O4PV (Cmmm), biaxially strained by +2.4% in the (001) plane, cell otherwise fixed by PET-OMat-S (machine-learned potential) -> E(ε) − E(0) 15.99 meV atom⁻¹, direction-averaged in-plane stress σ_ip (positive for tension) 10.85 GPa
TaNbO5 (P2/m), -0.75% uniaxial strain along [010] by PBEsol -> E(ε) − E(0) 0.611 meV atom⁻¹, stress along the uniaxial loading direction (positive for tension) -0.903 GPa
Na4Mg2SeS3 (Fmm2), +1.5% uniaxial strain along [010] by PBEsol -> E(ε) − E(0) 0.603 meV atom⁻¹, stress along the uniaxial loading direction (positive for tension) 0.608 GPa
LiNaNbO6Ta (R3), biaxially strained by +2% in the (10-10) plane, cell otherwise fixed by PET-OMAD-S (machine-learned potential) -> E(ε) − E(0) 7.403 meV atom⁻¹, direction-averaged in-plane stress σ_ip (positive for tension) 4.806 GPa
C5Hf4Zr (R-3m), biaxially strained by +2% in the (0001) plane, cell otherwise fixed by PBE (remark: doubtful) -> E(ε) − E(0) 17.62 meV atom⁻¹
WMo2S4TeSe, sheet, -1.5% biaxial strain in its plane by PET-OMAD-S (machine-learned potential) -> E(ε) − E(0) 6.352 meV atom⁻¹, mean in-plane stress (σ_xx + σ_yy)/2 (negative in compression) -2.355 N/m
CdHgSeTe (P3m1), (0001) in-plane biaxial strain of -2% by PBE+D3(BJ) -> E(ε) − E(0) 5.758 meV atom⁻¹, direction-averaged in-plane stress σ_ip (positive for tension) -1.446 GPa
rhombohedral BiFeO3 (R3c), +2% uniaxial strain along [0001], other dimensions held by MACE-MPA-0 (machine-learned potential) -> E(ε) − E(0) 2.104 meV atom⁻¹, stress along the uniaxial loading direction (positive for tension) 2.601 GPa